| compound | case | method | remark | k_B T² d ln k_fwd/dT at 250 °C [eV] | log10 k_fwd (k_fwd in s⁻¹) at 250 °C | log10 of the reverse rate constant in s⁻¹ at 250 °C | −k_B d ln k_des/d(1/T) of the gaseous product at 250 °C [eV] | decadic logarithm of the rate constant for release of the gaseous product from the surface in s⁻¹ at 250 °C |
|---|---|---|---|---|---|---|---|---|
| amorphous Al2O3 with 7.2 OH per nm² | reaction C3H4F3S* + H* → CF3C2H4SH at a full inhibitor layer of CF3C2H4SH (bound by CF3C2H4SH + OH* → C3H4SF3* + H2O; 2.7 per nm²), 1.11 nm² cell | transition-state theory on optB88-vdW//r²SCAN+rVV10 | r2SCAN+rVV10 missed its lab check on layers' densities and losses; one patch of a glass that a learned potential made; the slab has a lower form | 0.10 | 12.0 | 13.0 | 1.08 | 8.1 |